DFT results

Task: estimate the r2SCAN+rVV10 result for the etch step Cl2(g) → Cl (held as an anion, near the surface but with no covalent bond to it) + Cl (on the site's own Ge and its neighbour Ge), with the surface's Ge-Ge parted (the first reaction of Cl2 near the Ge-Ge back bond of (*Ge)2(*GeCl)GeCl) on Ge(100)(2×1)-Cl, one Cl atop each dimer atom (1.28 nm² cell).
Answer: zero-point correction to the adsorption energy before reaction 0.01 eV and zero-point correction to the reaction energy (from the separated reactants to the product) 0.02 eV

Q: What does LAK on r2SCAN geometries give for an O atom (bonded to 2 In and 1 Ga at 1.80 to 2.11 Å) in a-InGaZnO4 at a low density of 5.24 g/cm³ (defect-free, quenched sample 1) (remark: such values missed their lab check; a learned potential made the glass)?
A: The quadrupole coupling C_Q of ¹⁷O is 4.71 MHz.